{"compound": "Ba3 In1 N1 O3", "space_group": "#160", "method": "r²SCAN+rVV10", "formation energy [eV per atom]": -1.89}
{"compound": "Ni1 P2 Si1", "space_group": "#2", "method": "r2SCAN", "formation energy [eV per atom]": -0.30}
{"compound": "B2 Cr3 Re1", "space_group": "#26", "method": "r2SCAN", "formation energy [eV per atom]": -0.26}
{"compound": "B3 Li1 O5", "space_group": "#5", "method": "r2SCAN", "formation energy [eV per atom]": -2.51, "lab value": "B3 Li1 O5 (Pna21): formation enthalpy = -2.683 eV/atom (polycrystal, 298 K, solution calorimetry)"}
{"compound": "Al2 Se2 Te1", "space_group": "#109", "method": "r²SCAN+rVV10", "formation energy [eV per atom]": -0.85}
{"compound": "FrAtBr", "space_group": "Cmmm", "method": "r2SCAN", "formation energy [eV per atom]": -1.29}
{"compound": "CaFe2N3", "space_group": "Cmc21", "method": "r2SCAN", "formation energy [eV per atom]": -0.45}
{"compound": "B2 NbRu", "space_group": "Pm-3m", "method": "PBE", "formation energy [eV per atom]": -0.17}
{"compound": "As2 Ba1 Ge1 Mn4", "space_group": "#123", "method": "r2SCAN", "formation energy [eV per atom]": -0.67}
{"compound": "F1 Fe2 Na1 O3", "space_group": "#8", "method": "r2SCAN", "formation energy [eV per atom]": -1.89}
{"compound": "F6 Mo1 Tl1", "space_group": "#71", "method": "r²SCAN+U", "formation energy [eV per atom]": -2.51}
{"compound": "CsInCl3", "space_group": "R-3", "method": "r²SCAN+rVV10", "formation energy [eV per atom]": -1.78}